First-principles data

We ran DFT (r2SCAN) on the point defect Pt(Cu) (site 2 of 6) in Cu15In4 (space group P4/mmm, No. 123) (6.67% Pt) (remark: doubtful: the k-mesh, or the interpolation on it, may be too coarse) and found that its lattice parameter a is 3.847 Å and its c is 17.95 Å.

We ran DFT (r2SCAN) on Ti3Nb2W2N7 (space group P3m1, No. 156) and found that its lattice parameter a is 2.889 Å and its c is 19.66 Å.

We ran DFT (PBEsol) on Y3Sc3In2N8 (space group P2/m, No. 10) and found that its lattice parameter a is 5.711 Å, its unit cell dimension b is 3.312 Å, its c is 10.89 Å, its ρ is 6.063 g/cc, its mean NN distance is 2.309 Å and its lattice angle β of the conventional cell is 98.89 °.

When a two-dimensional structure of AsP is calculated with DFT (r2SCAN), the lattice parameter a is 3.434 Å, the unit cell dimension b is 5.928 Å and the vertical distance between the top and bottom atoms is 1.427 Å.